crystal, space group, case, theory, remark, result, measured
GeSiAs2, "Cm, No. 8", -, r2SCAN meta-GGA, -, net magnetization 0.00 μB/atom, -
scandium tungsten boride (ScWB4), "Pbam, No. 55", -, "Meep, on r2SCAN with the gap of HSE06", -, wire grid polariser extinction ratio (ER) at 248 nm 34.1 dB; transmittance of the wire-grid polarizer at 248 nm 44 %, -
CsPbF3 (cesium lead fluoride), "Ima2, No. 46", -, HSE06 with spin-orbit coupling, -, "Eg^dir − Eg (HSE06+SOC) 0.04 eV; ΔE_valley (VBM, HSE06) 34 meV; relative weight of the Rashba component in the HSE06 conduction-band-edge spin texture 14 %", -
SrO2 (strontium peroxide), "I4/mmm, No. 139", -, r2SCAN+rVV10, -, formation enthalpy -2.16 eV per atom, formation enthalpy -637 kJ/mol (tetragonal)
copper rhodium selenide (CuRhSe4), "P21/c, No. 14", -, r2SCAN meta-GGA, -, rigidity modulus 47 GPa; elastic modulus 120 GPa, -
zinc gallium tin nitride (ZnGa2SnN4), "I-42m, No. 121", -, HSE06 hybrid DFT, with spin-orbit coupling, energy above the lowest-energy combination of other phases 41 meV/atom, -
Ga2OF4, "P-1, No. 2", -, r2SCAN+rVV10, -, formation enthalpy -2.72 eV per atom, -
sodium zinc oxide (Na4ZnO3), "Cc, No. 9", -, r2SCAN meta-GGA, -, hydrostatic piezoelectric coefficient dh 5.3 pC/N; maximum shear piezoelectric coefficient 24.9 pC/N; max. thickness-shear k² 8.2 %, -
Ga2ZnGeN4, "I-42m, No. 121", -, r2SCAN meta-GGA, -, volume per atom 11.4 Å3/atom, -
antipovite (Cu5O10P2), -, -, derived from displacements and Berry phases for the dielectric response (r2SCAN+U), -, wavenumber of the lowest infrared-active vibration 85 cm⁻¹, -
ruthenium iridium beryllium silicide (Ru2Ir2BeSi2), "Pnma, No. 62", -, r2SCAN meta-GGA, -, increase in Raman shift of the highest-energy Raman-allowed mode under a linear compression of 1% 24.5 cm⁻¹, -
zinc-blende ZnPo, -, temperature: 300, Boltzmann equation in r2SCAN+rVV10, -, "mean phonon thermal conductivity κph at room temperature calculated using r2SCAN with van der Waals corrections 10.84 W/m-K; worst-direction phonon thermal conductivity kph at room temperature (Boltzmann transport, r2SCAN) 10.84 W/m-K; ratio of maximum to minimum directional lattice thermal conductivity at room temperature from the Boltzmann transport equation with the r2SCAN functional 1.00; r2SCAN BTE mode-averaged phonon linewidth normalized by frequency at room temperature 0.97 %; Wigner coherence term as a fraction of the total lattice thermal conductivity at room temperature (r2SCAN, Boltzmann transport) 0.89 %", -
TeSe2O6, "Pa-3, No. 205", -, r2SCAN with spin-orbit coupling, -, split-off energy Δ0 at the VBM in r²SCAN 0.006 eV; VBM spin splitting (r2SCAN) 0.000 meV; linear-in-k spin-splitting parameter of the valence band edge from r²SCAN 0.00 eV Å; relative weight of the Rashba component in the r2SCAN valence-band-edge spin texture 0.00 %; r2SCAN spin splitting at the conduction band minimum 0.000 meV, -
Sc4AsSe3, "P63/mmc, No. 194", -, "phonons alone in PBEsol, at 300 K", -, electronic mean free path ℓ at room temperature 6.6 nm, -
sodium zinc aluminum sulfide (NaZnAlS3), "Pmn21, No. 31", -, r2SCAN meta-GGA, -, net magnetization 0.00 μB/atom, -
Mg2Ti2KrF14, P-1, -, r2SCAN meta-GGA, -, calculated band gap Eg 3.52 eV, -
Ga5Zn2LiP8H4, "I-4m2, No. 119", -, r2SCANh, -, calculated Eg (direct) 2.17 eV; calculated band gap with SOC 2.15 eV; D_calc 3.57 g/cm3; energy above the lowest-energy combination of other phases 51 meV/atom, -
LiMg2Ga, Fm-3m, spin-orbit: if heavy, r2SCAN meta-GGA, -, "r2SCAN resistivity of a square wire of width 8 nm at room temperature, including any spin-orbit correction 58.3 μΩ·cm", -
cesium potassium hafnium oxide (CsKHfO3), "Pnma, No. 62", temperature: 300, "Boltzmann equation in PET-MAD, on a structure that the potential relaxed and DFT didn't", -, "directionally averaged lattice contribution to the thermal conductivity at room temperature (MLFF + BTE) 1.68 W/m-K; lattice thermal conductivity along the most conductive direction at room temperature from the Boltzmann transport equation with a machine-learned potential 2.87 W/m-K; phonon thermal conductivity κph in the direction where it is lowest, from the Boltzmann equation with an ML potential at room temperature 1.04 W/m-K; max/min LTC anisotropy at room temperature (MLIP-BTE) 2.76; isotropic average of κl at room temperature in the absence of isotopic disorder (MLFF-based Boltzmann transport calculation) 1.69 W/m-K; mode-averaged relative phonon linewidth ⟨Γ/ω⟩ (MLFF + BTE, 300 K) 3.10 %", -
LiTi4N4, I4/m, -, DFT (PBEsol), -, D_calc 4.55 g/cm3; energy above the lowest-energy combination of other phases 59 meV/atom; DOS at the Fermi level 0.36 per eV per atom, -
MoB4 (molybdenum tetraboride), "P63/mmc, No. 194", -, "r2SCAN, with independent particles", -, k_film(365 nm) 1.80; thin-film refractive index (n) at λ = 365 nm 2.89, -
Magnéli phase Ti7O13, -, -, derived from Berry phases for the Born charges (r2SCAN+U), -, largest principal Born effective charge of Ti 8.51 e, -
Bi2MnTe4 (manganese bismuth telluride), "R-3m, No. 166", -, r2SCAN+rVV10, -, rigidity modulus 19 GPa; elastic modulus 47 GPa, -
Hf5Ge3C, "P63/mcm, No. 193", (11-20) face, r2SCAN meta-GGA, -, work function Φ 4.49 eV, -